Crystal, Symmetry, Method, Remark, net spin moment [μ_B/atom]
Rb₃Cl₂, R-3m, optB86b-vdW, -, 0.00
Tm₅CuHg₂, I4/mcm, r²SCAN, 4f moments left out, 0.18
potassium hydroxide (KOH), Cmc2₁, r²SCAN, -, 0.00
Co₄Be₃P, I4/mmm, r²SCAN, -, 0.00
KMoF₆, Immm, r2SCAN+U, the magnetic order is undecided, 0.12
Y₁₂Ni₇, Im-3, r²SCAN, -, 0.21
NaCdIn, P-6m2, r²SCAN, -, 0.00
Rb₂Pb₃O₇, C2, r2SCAN+rVV10, -, 0.00
ZnNi4Mn7F24, P312, r2SCAN+U, -, 0.75
B₄H₄S₆, P1, r2SCAN+D4, -, 0.00
MnSn2, I4/mcm, r2SCAN+rVV10, -, 0.00
H₂₂Si₁₂C₄O₂₁, R3, r2SCAN+rVV10, -, 0.00
BaMg₂Sb₂, I4/mmm, r²SCAN, -, 0.00
Rb₂NaMnO₄, P2₁/m, GGA-PBE, -, 0.00
EuRh₂Sb, Cmcm, r²SCAN, the magnetic order is undecided, 0.00
CoAsO₄, Imma, r2SCAN+U, -, 0.00
chalcopyrite lithium aluminum telluride, -, r2SCAN+rVV10, -, 0.00
TiAl3, P63/mmc, GGA-PBE, -, 0.00
C₂N₄S₂, C2/m, r2SCAN+D4, -, 0.00
CdAlPS, I2₁2₁2₁, r2SCANh, -, 0.00
LaCrN2, Fdd2, r²SCAN, -, 0.75
CsTlHfO₃, Cmcm, HSE, -, 0.00
CoRh2Pt2, P4/mmm, r²SCAN, the magnetic order is undecided, 0.00
TlMnWCl₆, P-6, r2SCAN+U, -, 0.00
TlCrO₃, R3c, r²SCAN, -, 0.00
Ca₂Ni₅O₈, Immm, PBE+U, -, 0.13
Cu₅O₈, I-4m2, r²SCAN, -, 0.00
LiNbN₂, P3, r²SCAN, -, 0.00
Cs₅Ni₂Au₃O₁₀, P1, r2SCAN+U, the magnetic order is undecided, 0.10
Fe₄F₁₃, C2/m, r2SCAN+U, -, 0.06
ordered Ga₂Se₀.₅S₂.₅, P1, r2SCAN+rVV10, -, 0.00
TlSnSbSe₃, P6₃, r²SCAN, -, 0.00